CrRbP2Se5S2 (C2) was studied in r2SCAN+rVV10, where its Cr quadrupolar coupling constant C_Q (absolute value) equals 1.25 MHz, its highest zero-field quadrupole resonance frequency of the Cr nuclei equals 0.628 MHz, its electric field gradient V_zz at P equals 2.44 ×10²¹ V/m², its η_Q(P) equals 0.28, its electric field gradient V_zz at S equals 18.2 ×10²¹ V/m² and its η_Q(S) equals 0.39.

CdBiNaO4 (Imma) was studied in r2SCAN meta-GGA, where its electron density-of-states effective mass equals 0.41 m_0, its conduction band effective density of states N_c at 300 K equals 6.5e+18 per cm³, its spacing of the two lowest CBs equals 1.73 eV, its m_h* equals 3.1 m_0, its density-of-states mass m_d* for holes equals 7.4 m_0 and its valence band effective density of states N_v at 300 K equals 5.1e+20 per cm³.